First-principles data

r2SCAN+rVV10//rev-vdW-DF2 gives SiHCl3 adsorbed on Si-terminated NbSi2(10-12) precovered with 9.1 Cl per nm² (supercell area of 1.53 nm²) (remark: the same calculation in rev-vdW-DF2 missed its lab check on clean surfaces; the surface itself rearranges; the layer rearranges into a lower form than its reference; an adsorbed state may be short-lived; the layer has a lower arrangement that the search missed; the search may have missed a lower arrangement of the layer; may include a further rebuilding of the surface) an adsorbate binding energy (negative = attractive) of -0.38 eV and a ΔΔE_ads vs. clean surface (positive = weaker binding) of 0.03 eV. LAK on r2SCAN geometries predicts that a Zn atom (bonded to 4 O; 3.71 Å from the defect) at an O vacancy holding one H (charge -1; as H on metal; the missing O was bonded to 3 In and 1 Zn; nearest metals In at 2.1 Å, In at 2.1 Å, In at 2.4 Å, Zn at 2.4 Å and Zn at 3.0 Å) in amorphous InGaZnO4 (remark: such values missed their lab check; a learned potential made the glass; it may ionize in a larger cell; metals trap two of the electrons, and in HSE06 such forms are almost never as stable as charge +1) has a C_Q(⁶⁷Zn) of 24.1 MHz. r2SCAN+rVV10 predicts that rearranged F-containing amorphous Al2O3 after adsorption of 7.2 HF/nm² (1.11 nm² supercell) (remark: a rebuilt layer, which a real surface needn't reach; one patch of a glass that a learned potential made) has a local LUMO energy in the slab's upper half (vacuum level as zero) of -2.39 eV. optB86b-vdW on r2SCAN geometries gives vacancy-mediated migration of Ga in trigonal ditungsten carbide (W2C) in P-31m (on the W sublattice, in a pair with one W vacancy) (remark: not checked against measurements) a solute–vacancy binding enthalpy at 0 K (positive when the pair is bound) of 0.72 eV. transition-state theory on r2SCAN+rVV10 with PBEsol's prefactor gives Sb_1 on Pd(111) (remark: this method missed its lab check on barriers; the slab's magnetism may be an artefact) a rate constant k_hop(25 °C) per path, easiest direction of 1e+10 s⁻¹, a rate constant k_hop(100 °C) per path, easiest direction of 3e+10 s⁻¹ and a rate constant k_hop(250 °C) per path, easiest direction of 1e+11 s⁻¹. ωB97X-D3(BJ) predicts that the gas-phase protolysis Nb(N(CH3)2)5 + HCOOH → Nb(N(CH3)2)4(HCOO) + HN(CH3)2 has a ΔSr(T = 298 K, P = 1 bar) of 11.2 J/(mol K) and a ΔZPE of reaction of 3.6 kJ mol⁻¹. r2SCAN+rVV10 gives a single Pd adatom on Cu(110) a nearest Cu neighbor distance in the transition-state geometry of the most favorable hop of 2.39 angstrom, a height h at the TS of the most favorable hop, above the top atom of the clean surface of 1.24 angstrom, a Bader charge at the saddle point of the lowest-barrier hop of -0.28 e and an absolute Hirshfeld spin moment of the adatom at the saddle point of the easiest hop of 0.00 μ_B. HSE06 on r2SCAN geometries predicts that He interstitial at the C core of the vacancy-type Frank partial in hexagonal silicon carbide (SiC) in P63mc (polytype 4H, Burgers vector b = 1/4[0001], line sense ⟨11-20⟩, fault lying in (0001), best core structure located, defects 12.3 Å apart along the core) (remark: the same calculation in r2SCAN missed its lab check in Si; the clean core has a lower form, which was corrected for; the core shifts or is rebuilt, so it depends on the defects' spacing; an electronic state is unsure) has a binding energy to the dislocation (positive = attractive) at a Fermi level 0.74 eV above the VBM of 0.98 eV and a binding energy to the dislocation (positive = attractive) at a Fermi level 2.27 eV above the VBM of 0.39 eV. PBEsol gives the band of the Si-O stretch of OH bonded to Hf and Si (one mode per cell) at the reacting site after the step Hf-O-H* + SiH(NMe2)3 → Hf-O-SiH(NMe2)2* + HNMe2 (earlier: HfCl4 binds at O-H and loses Cl as HCl, then H2O replaces the grafted group's Cl with OH, releasing HCl (three times)) on α-cristobalite SiO2(101) with 4.9 single silanols per nm² (1.6 nm² cell) (remark: the product may have lower forms) a mean bond length ⟨r⟩ of the stretching bonds of 1.676 angstrom. r2SCAN+rVV10 predicts that the etch step (*N)SiF3 + Cl2(g) → *NCl + SiClF3(g) (Cl2 breaking the last Si-N back bond; once the site has reacted with 2 HF; the site also has a dative bond) on β-Si3N4(0001) surface with 6.0 NH2 groups and 6.0 NH groups per nm² (cell area 1.50 nm²) (remark: other bonds change too; the reference surface relaxed to a lower form) has a ZPE correction to the activation energy from the adsorbed state of -0.02 eV, a ZPE correction to the transition-state energy relative to the separated reactants of 0.00 eV and a ΔE_ZPE (separated reactants → separated products) of 0.00 eV. HSE06 predicts that the C-La pair (CO–LaHf) in orthorhombic hafnium oxide (HfO2) in Pca21 (charge 0, spin 1/2, on the O site with 4 Hf at a mean 2.18 Å, about C1 symmetry, nucleus: Hf with 6 O at 2.05 to 2.17 Å and 1 C at 2.57 Å, 2.57 Å from the atom with the most spin) (remark: the electron may be partly the host's own; the isotropic part lacks core polarization) has a ¹⁷⁷Hf HFC principal value Aii (lowest in magnitude) of 46.9 MHz, a ¹⁷⁷Hf principal hyperfine coupling constant (middle by magnitude) of 49.0 MHz and a principal component of A(¹⁷⁷Hf) with the largest absolute value of 71.8 MHz. r2SCAN predicts that vacancy-mediated migration of Ir in tetragonal Ru2Al3 in I4/mmm (on the Ru sublattice, in a pair with one Ru vacancy) has a q_Bader(Ir) at the transition state of -2.50 e, a magnetic moment of Ir at the transition state of 0 μ_B, a V_rel (saddle point) of 5.0 Å3 and a shortest Ir–Al separation in the transition-state geometry of 2.34 angstrom. DD-r2SCAN gives the Al-S pair (AlGe–SGe) in diamond-cubic germanium in Fd-3m (μ_tot(q = 0) = 1 μB, μ_tot(q = -1) = 0 μB) (remark: it has rearranged away from the named sites; from an extrapolated curve; such values missed their lab check) a lattice relaxation energy in charge state 0, starting from the relaxed structure of charge state -1 of 0.58 eV. harmonic transition-state theory on rev-vdW-DF2 predicts that the reaction RuCl2(CO)3* + Al* → RuCl(CO)3* + AlCl* on Al/Ru-terminated RuAl(110) (remark: this method missed its lab check on barriers) has a log10 k_fwd (s⁻¹ per site, unit coverages) at 200 °C of 8.4, a log10 k_fwd (s⁻¹ per site, unit coverages) at 300 °C of 9.2, a log10 k_fwd (s⁻¹ per site, unit coverages) at 400 °C of 9.8 and a log10 kb (s⁻¹ per site, unit coverages) at 300 °C of -0.3. r2SCAN predicts that the O-Si pair (ON–SiAl) in wurtzite aluminum nitride (defect charge 0, Cs point symmetry) has a mean O–Al distance (defect O to 3 Al neighbours) of 1.795 angstrom, a mean Si–N distance (defect Si to 3 N neighbours) of 1.852 angstrom and a net spin magnetic moment of 0 μ_B. r2SCAN predicts that the (010) surface of ZrSi2 in Cmcm (C49 structure, axes c < a < b, 22.3 Å slab, with a stepped cut in a cell of 3.67 × 7.37 Å, on one of the slab's two faces, for the Si atom 0.67 Å below the outermost atom) has a Bader effective charge Q of -0.48 e and a closest Si–Si separation of 2.295 angstrom. ωB97M-V//r2SCAN+rVV10 gives the reaction Y* + F* + SiI4(g) → YI* + SiFI3(g) at a top Y atom (originally bonded to 3 O and 3 F) on fluorinated (111)-oriented slab of bixbyite Y2O3 with 3.1 × 10¹⁴ fluorine atoms per cm² (1.94 nm² supercell) (remark: not checked against measurements; a state may be metastable) an energy change on ligand uptake of -0.54 eV. r2SCAN ΔSCF on r2SCAN+rVV10 geometries predicts that a C atom (in C11H18OTi; bonded to 3 H and C; one of 5 alike) of the adsorbed product of the step O-H* + O-Ti(C5Me5)(OMe)2* → (O)2Ti(C5Me5)(OMe)* + MeOH (earlier: Ti(C5Me5)(OMe)3 binds at O-H and loses OMe as MeOH) on hydroxylated anatase TiO2(001), with 4.7 terminal OH per nm² (coverage 0.78 per nm²) (remark: its lab check passed, but had no case like this; the real surface's full reconstruction is left out; the product may have lower forms) has an EB(C 1s) (adsorbate-free surface E_vac = 0, calibrated to one experimental line) of 290.32 eV. r2SCAN predicts that an α-In2Se3-type monolayer of Ga2S2Se (S-Ga-S-Ga-Se from the bottom) (polar form = fourfold metal below, reversed form = fourfold metal above, evaluated at the polar form's lattice) (remark: not checked against measurements) has a valence band edge Ev relative to the vacuum above the top surface of -5.542 eV and an E_CBM − E_vac (top side) of -3.233 eV. r2SCAN+rVV10 gives Li and Sc co-doped wurtzite ZnO (16.7% and 16.7% of cation sites, respectively) (zero stress, one Zn32Li8Sc8O48 special quasirandom structure (SQS)) an average bond length of Li of 1.958 angstrom. rev-vdW-DF2 gives the dissociation of adsorbed SiHCl3 into adsorbed SiHCl2 and Cl on Ni/Si-terminated NiSi(111) with 7.8 preadsorbed Ni atoms per nm² (supercell area of 1.16 nm²) (remark: this method missed its lab check on clean surfaces' barriers; only an estimate, as no saddle converged) a transition-state energy referenced to the vapour-phase reactant of -1.43 eV. PBE0-D3(BJ) on r2SCAN+rVV10 geometries predicts that the reaction Ga-O + HF → Ga-F + H-O of one molecule with one Ga-O bond in a-Ga2O3 (scission of one 1.78 Å bond chosen for its low-energy product, with 4 O around the attacked gallium and 2 Ga subtending 140° at the leaving oxygen) (remark: the same calculation in r2SCAN+rVV10 missed its lab check on reaction energies; a learned potential made the glass; other bonds change too; the search is unsure in glasses with a metal; the molecule falls apart with no barrier; the attacked bond doesn't fully break) has a reaction energy relative to the gas-phase molecule and the pristine glass (negative = exothermic) of -1.62 eV. ωB97M-V/SMD//B3LYP-D4 with no outer waters predicts that the aqueous conversion of [Ce(H2PO4)2(H2O)7]²⁺ (tricapped trigonal prismatic, singlet, ligand bound by 2 phosphoryl O, protonated at phosphoryl O ×4) to [Ce(H2PO4)(H3PO4)(OH)(H2O)5]²⁺ (dodecahedral, singlet, ligand bound by 2 phosphoryl O, protonated at phosphoryl O ×5) (balanced by liquid water; ligand, in any protonation state: phosphate) (remark: not checked against measurements) has a ΔG° at 25 °C of -5.1 kJ mol⁻¹. ωB97M-V/SMD//B3LYP-D4 gives the aqueous oxidation of the Ge-Si bond of GeH2-Si on an edge of a ten-atom cage cut from silicon and capped with H, as on a (100) face, with Si elsewhere (a cluster model of SiGe) by peracetic acid (microsolvated by 3 additional H2O, c(etchant) = 1 mol/L, oxidation in multiple steps) (remark: this method missed its lab check; the change with temperature is unreliable; ωB97M-V's barriers for Ge and SiGe are far above those from measured etch rates) a ΔG‡ at 80 °C (maximum rise in G from the reactants or any prior minimum) of 121.4 kJ mol⁻¹ and a log10 of the pseudo-first-order Eyring rate constant per bond in s⁻¹ at 80 °C and 1 mol/L etchant of -5.1.